Relaxed structures from a DFT study of Mo on Si's site at the C core of the 90° Shockley partial in SiC (F-43m)

They can include metastable forms and reference structures, such as a clean host or a free molecule. Learned potentials proposed many of the starting structures, and made any amorphous part.

The defect in the dipole's cell (C288MoSi287, charge -1, net moment 1 μB), relaxed in r2SCAN:
576
Lattice="15.0888 -15.1411 0.0158 16.9147 15.1411 -0.0209 0 0 12.3218" pbc="T T T"
C 8.439 -7.88 0.007
Si 15.607 -7.255 0.006
Si 20.909 -7.249 0.004
C 15.647 -5.364 0.008
C 20.934 -5.379 0.014
Si 22.707 -4.782 0.03
Si 6.601 -4.691 0.005
Si 17.436 -4.73 0.009
C 22.768 -2.91 0.05
C 27.865 -2.943 0.004
C 6.526 -2.8 0.001
C 12.196 -2.825 0.002
C 17.537 -2.844 0.012
Si 2.876 -2.192 0.004
Si 14.035 -2.2 0.006
Si 19.334 -2.206 0.01
C 2.617 -0.305 0.026
C 14.289 -0.318 0.009
C 19.542 -0.323 0.014
Si 16.088 0.32 0.002
Si 6.049 0.364 0.013
C 16.272 2.209 0.005
C 21.626 2.185 0.012
C 11.069 2.342 -0.006
Si 18.073 2.843 0.005
Si 23.475 2.77 0.041
Si 12.823 2.892 0.002
C 18.15 4.736 0.003
C 23.531 4.701 0.02
C 12.868 4.756 0.005
Si 25.341 5.327 -0.01
Si 14.631 5.372 0.003
Si 19.946 5.363 0.005
C 9.342 7.238 -0.003
C 14.64 7.247 0.001
C 19.965 7.261 -0.002
Si 11.11 7.841 0.015
Si 16.403 7.886 -0.005
Si 21.754 7.895 -0.002
C 11.093 9.697 0.038
C 16.368 9.772 -0.012
C 21.731 9.796 -0.011
Si 12.839 10.341 0
Si 18.129 10.412 -0.015
Si 10.912 0.497 0.14
Si 24.536 -2.346 0.167
C 25.078 -0.568 0.664
Si 8.812 0.505 1.166
C 26.605 -0.524 1.34
C 9.411 -2.731 1.447
C 13.045 -12.938 1.532
Si 14.806 -12.297 1.54
C 14.735 -10.406 1.543
C 20.029 -10.365 1.53
Si 11.123 -9.809 1.541
Si 16.502 -9.771 1.544
C 11.128 -7.888 1.54
C 16.491 -7.884 1.545
C 21.777 -7.883 1.54
Si 12.928 -7.256 1.544
Si 7.543 -7.228 1.55
Si 18.263 -7.248 1.546
C 12.967 -5.354 1.547
C 18.295 -5.367 1.549
C 7.55 -5.293 1.541
Si 9.368 -4.66 1.504
Si 14.773 -4.731 1.549
C 3.827 -2.808 1.548
Si 26.986 -2.352 1.549
Si 11.339 -2.153 1.528
C 22.131 -0.378 1.529
Si 18.711 0.318 1.542
Si 30.18 0.307 1.499
C 3.258 2.231 1.528
C 13.644 2.213 1.545
C 8.445 2.318 1.466
Si 26.251 2.718 1.526
Si 15.422 2.845 1.547
Si 4.979 2.906 1.514
Si 10.198 2.943 1.526
C 15.495 4.732 1.543
C 26.234 4.665 1.526
C 10.219 4.791 1.539
Si 6.696 5.403 1.508
Si 11.991 5.371 1.544
Si 17.273 5.368 1.542
C 17.292 7.26 1.537
C 22.663 7.264 1.542
Si 13.754 7.862 1.543
Si 19.07 7.896 1.536
C 13.726 9.733 1.541
C 19.043 9.792 1.528
Si 15.469 10.391 1.528
Si 20.822 10.437 1.527
C 15.383 12.274 1.515
Si 17.115 12.931 1.515
C 16.897 14.822 1.512
Si 23.549 -7.297 1.552
C 23.55 -5.455 1.562
Si 25.306 -4.861 1.619
Si 20.071 -4.748 1.552
C 20.149 -2.867 1.553
C 14.877 -2.839 1.555
Si 21.925 -2.266 1.564
Si 16.693 -2.203 1.552
Si 5.611 -2.14 1.563
C 5.337 -0.254 1.61
C 11.754 -0.302 1.592
C 16.901 -0.316 1.555
Si 3.48 0.346 1.558
Si 13.498 0.323 1.565
C 24.358 2.104 1.615
C 18.935 2.209 1.552
Si 20.766 2.825 1.555
C 20.833 4.729 1.55
Si 22.644 5.34 1.56
C 11.995 7.23 1.552
C 25.29 -3.033 1.705
Si 23.9 0.209 1.84
C 9.09 -0.277 2.893
Si 27.426 0.249 2.932
Si 8.601 -2.103 3.02
C 29.301 -0.342 3
C 27.24 2.157 3.038
Si 29.026 2.815 3.044
Si 7.575 2.948 3.015
C 7.578 4.801 3.043
Si 14.48 12.91 3.044
C 15.712 -12.925 3.081
Si 17.461 -12.284 3.087
C 12.047 -10.423 3.079
C 17.393 -10.4 3.084
Si 13.83 -9.784 3.081
Si 19.148 -9.758 3.08
C 8.44 -7.881 3.087
C 13.823 -7.887 3.083
C 19.133 -7.886 3.084
Si 15.608 -7.256 3.085
Si 20.898 -7.271 3.083
Si 10.235 -7.232 3.077
C 15.648 -5.366 3.087
C 20.908 -5.415 3.09
C 10.257 -5.302 3.067
Si 22.677 -4.845 3.093
Si 12.082 -4.706 3.087
Si 17.436 -4.733 3.089
Si 6.653 -4.633 3.087
C 22.682 -3.021 3.094
C 27.873 -2.926 3.091
C 12.164 -2.807 3.099
C 17.537 -2.846 3.091
C 6.648 -2.665 3.087
Si 2.87 -2.194 3.082
Si 14.024 -2.194 3.098
Si 19.329 -2.218 3.091
C 2.628 -0.303 3.082
C 14.284 -0.311 3.125
C 19.533 -0.33 3.085
Si 0.826 0.324 3.063
Si 10.862 0.344 3.094
Si 16.087 0.323 3.108
Si 21.334 0.272 3.054
C 11.012 2.233 3.062
C 16.273 2.212 3.091
C 21.644 2.166 3.105
C 5.819 2.354 3.067
Si 12.788 2.847 3.079
Si 18.073 2.847 3.089
C 12.848 4.724 3.082
C 18.152 4.742 3.085
C 23.539 4.686 3.112
Si 25.347 5.327 3.072
Si 9.343 5.395 3.075
Si 14.62 5.355 3.083
Si 19.948 5.37 3.085
C 9.342 7.246 3.084
C 14.634 7.234 3.081
C 19.973 7.275 3.077
Si 11.115 7.831 3.098
Si 16.399 7.88 3.077
Si 21.768 7.915 3.076
C 11.107 9.676 3.12
C 16.367 9.767 3.069
C 21.762 9.838 3.068
Si 12.841 10.342 3.085
Si 18.128 10.409 3.066
C 18.033 12.297 3.056
Si 24.37 -2.356 3.238
Si 6.013 0.504 3.212
Si 23.523 2.755 3.157
C 23.848 -0.521 3.707
Si 8.104 0.511 4.25
C 22.316 -0.496 4.433
C 26.773 -0.388 4.507
C 8.435 2.321 4.55
C 13.036 -12.94 4.609
Si 14.804 -12.301 4.619
C 14.733 -10.409 4.623
C 20.028 -10.361 4.63
Si 11.147 -9.782 4.619
Si 16.502 -9.773 4.625
C 11.14 -7.872 4.617
C 16.49 -7.886 4.626
C 21.78 -7.879 4.624
Si 18.261 -7.251 4.625
Si 23.551 -7.284 4.639
Si 7.542 -7.228 4.627
Si 12.936 -7.249 4.622
C 12.975 -5.352 4.622
C 18.293 -5.372 4.629
C 23.552 -5.431 4.646
C 7.55 -5.296 4.626
Si 20.068 -4.761 4.629
Si 9.366 -4.662 4.62
Si 14.78 -4.729 4.628
C 20.145 -2.887 4.632
C 3.81 -2.826 4.617
C 14.889 -2.842 4.631
C 9.403 -2.734 4.618
Si 21.921 -2.324 4.619
Si 26.98 -2.283 4.606
Si 16.705 -2.203 4.633
Si 5.577 -2.141 4.624
C 16.936 -0.317 4.638
Si 3.419 0.338 4.642
Si 18.741 0.319 4.628
Si 30.161 0.306 4.558
C 3.251 2.232 4.618
C 13.63 2.216 4.627
C 18.94 2.21 4.629
Si 15.417 2.844 4.627
Si 20.767 2.826 4.627
Si 26.339 2.804 4.612
Si 4.975 2.912 4.618
Si 10.192 2.898 4.6
C 15.49 4.731 4.625
C 20.833 4.73 4.625
C 26.278 4.713 4.607
C 10.215 4.762 4.611
Si 22.642 5.35 4.631
Si 6.698 5.402 4.595
Si 11.987 5.357 4.624
Si 17.271 5.367 4.623
C 11.996 7.214 4.63
C 17.289 7.257 4.618
C 22.661 7.269 4.618
Si 13.755 7.855 4.621
Si 19.068 7.893 4.616
C 13.731 9.725 4.616
C 19.039 9.786 4.607
Si 15.471 10.392 4.607
Si 20.815 10.429 4.606
C 15.386 12.281 4.59
Si 17.119 12.932 4.593
C 16.898 14.825 4.577
Si 25.315 -4.841 4.665
C 25.298 -2.992 4.702
Si 11.296 -2.156 4.654
C 5.164 -0.279 4.679
C 11.57 -0.271 4.7
Si 13.431 0.336 4.659
C 24.558 2.143 4.703
Si 25.024 0.25 4.876
C 7.825 -0.282 5.96
C 10.274 -5.326 6.148
C 27.87 -2.933 6.138
Si 8.32 -2.135 6.092
C 19.645 -0.331 6.127
C 29.373 -0.344 6.112
Si 21.523 0.27 6.086
Si 27.578 0.255 6.057
C 21.685 2.171 6.14
C 27.265 2.154 6.145
C 5.871 2.259 6.143
Si 29.039 2.826 6.142
Si 7.585 2.936 6.103
C 7.577 4.791 6.13
Si 25.35 5.335 6.15
Si 9.343 5.385 6.15
C 21.73 9.799 6.148
Si 12.842 10.34 6.149
Si 18.13 10.413 6.147
C 18.037 12.301 6.139
Si 14.485 12.903 6.127
C 15.706 -12.925 6.164
Si 17.454 -12.282 6.169
C 12.052 -10.415 6.162
C 17.393 -10.395 6.166
Si 13.834 -9.779 6.165
Si 19.147 -9.739 6.163
C 8.443 -7.876 6.168
C 13.825 -7.882 6.165
C 19.139 -7.865 6.165
Si 15.611 -7.252 6.167
Si 10.242 -7.239 6.158
Si 20.91 -7.248 6.165
C 15.652 -5.362 6.17
C 20.935 -5.376 6.172
Si 22.71 -4.781 6.186
Si 6.601 -4.69 6.165
Si 12.094 -4.715 6.162
Si 17.442 -4.729 6.171
C 22.768 -2.896 6.189
C 6.526 -2.799 6.163
C 12.198 -2.824 6.164
C 17.551 -2.841 6.173
Si 2.877 -2.191 6.166
Si 14.039 -2.198 6.171
Si 19.355 -2.214 6.17
C 2.618 -0.304 6.189
C 14.295 -0.316 6.174
Si 0.811 0.323 6.159
Si 16.097 0.322 6.17
Si 6.049 0.364 6.176
C 16.273 2.211 6.168
C 11.067 2.343 6.157
Si 18.075 2.844 6.166
Si 23.54 2.777 6.184
Si 12.821 2.893 6.166
C 18.149 4.737 6.164
C 23.544 4.7 6.164
C 12.867 4.756 6.168
Si 14.629 5.372 6.165
Si 19.945 5.362 6.163
C 9.342 7.239 6.16
C 14.64 7.247 6.164
C 19.964 7.261 6.157
Si 11.115 7.829 6.167
Si 16.402 7.887 6.158
Si 21.752 7.899 6.155
C 11.103 9.678 6.177
C 16.369 9.773 6.15
Si 24.548 -2.34 6.28
Si 10.91 0.498 6.303
C 25.092 -0.518 6.624
Si 8.811 0.506 7.328
C 26.604 -0.518 7.431
C 9.412 -2.73 7.608
C 8.445 2.319 7.628
C 13.045 -12.938 7.698
Si 14.806 -12.297 7.705
C 14.736 -10.405 7.705
C 20.03 -10.362 7.692
Si 11.128 -9.805 7.704
Si 16.504 -9.768 7.706
C 11.131 -7.885 7.702
C 16.495 -7.881 7.707
C 21.777 -7.877 7.702
Si 12.931 -7.254 7.706
Si 23.547 -7.289 7.715
Si 7.544 -7.224 7.71
Si 18.267 -7.242 7.707
C 12.971 -5.351 7.708
C 18.305 -5.361 7.71
C 23.548 -5.44 7.725
C 7.551 -5.291 7.701
Si 25.319 -4.887 7.745
Si 9.37 -4.658 7.665
Si 14.779 -4.728 7.711
Si 20.083 -4.736 7.714
C 20.178 -2.853 7.715
C 3.827 -2.808 7.71
C 14.888 -2.836 7.716
Si 26.991 -2.35 7.679
Si 11.341 -2.152 7.69
Si 16.712 -2.201 7.714
Si 21.962 -2.24 7.73
Si 5.611 -2.14 7.725
C 22.213 -0.351 7.698
C 16.948 -0.315 7.704
Si 3.479 0.347 7.721
Si 13.499 0.325 7.726
Si 18.787 0.313 7.692
Si 30.17 0.307 7.665
C 3.258 2.233 7.691
C 13.645 2.215 7.706
C 18.956 2.204 7.698
Si 26.263 2.728 7.69
Si 15.423 2.848 7.708
Si 20.787 2.811 7.7
Si 4.979 2.908 7.676
Si 10.197 2.944 7.688
C 15.495 4.733 7.705
C 20.841 4.721 7.697
C 26.242 4.671 7.685
C 10.219 4.792 7.701
Si 6.696 5.407 7.671
Si 11.991 5.373 7.706
Si 17.274 5.369 7.703
Si 22.645 5.353 7.703
C 11.994 7.232 7.713
C 17.292 7.26 7.699
C 22.663 7.271 7.693
Si 13.752 7.865 7.703
Si 19.071 7.896 7.696
C 13.722 9.738 7.698
C 19.043 9.792 7.69
Si 15.467 10.393 7.689
Si 20.821 10.437 7.689
C 15.379 12.277 7.673
Si 17.112 12.932 7.677
C 16.89 14.822 7.672
C 25.318 -3.075 7.777
C 5.336 -0.253 7.772
C 11.755 -0.301 7.753
Si 24.003 0.268 7.841
C 24.372 2.14 7.76
C 9.09 -0.276 9.055
Si 27.364 0.23 9.143
C 15.711 -12.925 9.244
Si 17.46 -12.283 9.25
C 12.042 -10.43 9.241
C 17.395 -10.397 9.246
Si 13.827 -9.787 9.244
Si 19.15 -9.752 9.242
C 8.442 -7.877 9.247
C 13.824 -7.888 9.244
C 19.139 -7.877 9.246
Si 15.61 -7.254 9.247
Si 20.905 -7.255 9.246
Si 10.236 -7.23 9.239
C 15.654 -5.364 9.248
C 10.259 -5.3 9.228
Si 12.084 -4.704 9.247
Si 6.653 -4.633 9.248
C 27.86 -2.923 9.241
C 6.648 -2.665 9.248
Si 2.867 -2.194 9.244
Si 8.601 -2.102 9.181
C 2.623 -0.303 9.244
C 19.587 -0.324 9.249
C 29.28 -0.343 9.159
Si 0.818 0.324 9.227
C 27.217 2.142 9.208
C 11.012 2.234 9.223
C 16.281 2.211 9.245
C 5.82 2.355 9.228
Si 12.788 2.849 9.24
Si 18.083 2.842 9.242
Si 29.011 2.803 9.213
Si 7.575 2.95 9.176
C 12.847 4.728 9.245
C 18.157 4.737 9.24
C 23.531 4.723 9.25
C 7.578 4.803 9.204
Si 25.346 5.333 9.232
Si 9.342 5.399 9.236
Si 14.619 5.358 9.244
Si 19.954 5.364 9.24
C 14.632 7.238 9.242
C 9.34 7.25 9.244
C 19.976 7.272 9.235
Si 16.398 7.882 9.238
Si 21.77 7.914 9.235
C 16.364 9.769 9.231
C 21.763 9.837 9.228
Si 12.835 10.348 9.242
Si 18.125 10.409 9.228
C 18.029 12.298 9.218
Si 14.468 12.914 9.205
C 20.922 -5.39 9.255
Si 22.688 -4.801 9.266
Si 17.444 -4.727 9.251
C 22.73 -2.947 9.273
C 12.168 -2.806 9.259
C 17.555 -2.841 9.253
Si 24.49 -2.434 9.305
Si 14.029 -2.192 9.256
Si 19.358 -2.207 9.261
C 24.51 -0.618 9.34
C 14.295 -0.31 9.277
Si 10.862 0.345 9.255
Si 16.105 0.322 9.256
Si 21.428 0.287 9.292
C 21.646 2.188 9.261
Si 23.487 2.812 9.287
Si 11.113 7.837 9.259
C 11.1 9.684 9.277
Si 6.013 0.505 9.374
Si 8.104 0.512 10.41
C 26.793 -0.44 10.736
Si 30.135 0.299 10.728
C 8.436 2.322 10.71
C 16.886 14.825 10.739
C 13.026 -12.944 10.773
Si 14.796 -12.304 10.782
C 14.73 -10.411 10.785
C 20.029 -10.359 10.791
Si 11.135 -9.791 10.781
Si 16.5 -9.772 10.786
C 11.137 -7.876 10.777
C 16.492 -7.884 10.787
C 21.78 -7.875 10.785
Si 12.933 -7.252 10.783
Si 23.55 -7.279 10.799
Si 7.543 -7.228 10.789
Si 18.264 -7.245 10.787
C 12.974 -5.354 10.782
C 18.3 -5.365 10.792
C 23.551 -5.425 10.809
C 7.55 -5.296 10.787
Si 25.313 -4.837 10.839
Si 9.366 -4.662 10.78
Si 14.779 -4.73 10.787
Si 20.079 -4.738 10.797
C 20.174 -2.865 10.804
C 3.809 -2.827 10.778
C 14.889 -2.842 10.789
C 9.404 -2.733 10.778
Si 26.992 -2.282 10.79
Si 11.297 -2.155 10.813
Si 16.706 -2.203 10.79
Si 21.963 -2.23 10.825
Si 5.576 -2.141 10.785
C 22.194 -0.39 10.833
C 5.163 -0.279 10.839
C 16.933 -0.318 10.79
Si 3.418 0.338 10.802
Si 13.435 0.336 10.813
Si 18.74 0.316 10.788
C 3.252 2.232 10.779
C 13.633 2.216 10.785
C 18.938 2.209 10.787
C 24.44 2.251 10.815
Si 15.421 2.843 10.783
Si 20.76 2.831 10.793
Si 26.288 2.771 10.769
Si 4.975 2.914 10.779
Si 10.192 2.899 10.761
C 15.493 4.73 10.783
C 20.832 4.734 10.786
C 26.265 4.703 10.768
C 10.215 4.763 10.771
Si 6.698 5.405 10.755
Si 11.985 5.363 10.787
Si 17.274 5.365 10.781
Si 22.64 5.353 10.793
C 11.992 7.224 10.795
C 17.291 7.255 10.777
C 22.661 7.271 10.78
Si 13.752 7.86 10.783
Si 19.07 7.89 10.775
C 13.723 9.731 10.779
C 19.039 9.784 10.767
Si 15.465 10.395 10.769
Si 20.816 10.427 10.767
C 15.374 12.283 10.754
Si 17.11 12.933 10.755
C 25.301 -2.988 10.877
C 11.573 -0.271 10.858
Mo 24.595 0.186 10.973
C 7.825 -0.282 12.12
Si 27.524 0.24 12.236
C 15.705 -12.926 12.323
Si 17.453 -12.283 12.328
C 12.045 -10.421 12.323
C 17.393 -10.396 12.327
Si 13.828 -9.783 12.325
Si 19.146 -9.739 12.323
C 13.822 -7.886 12.325
C 19.139 -7.866 12.327
Si 10.238 -7.243 12.318
C 10.272 -5.328 12.308
Si 12.092 -4.717 12.322
Si 8.32 -2.136 12.252
C 29.361 -0.343 12.292
Si 0.809 0.322 12.317
Si 21.385 0.284 12.304
C 27.235 2.147 12.305
C 5.871 2.259 12.303
Si 29.018 2.817 12.3
Si 7.585 2.935 12.263
C 7.577 4.791 12.289
Si 9.344 5.385 12.309
C 18.035 12.3 12.298
Si 14.475 12.907 12.299
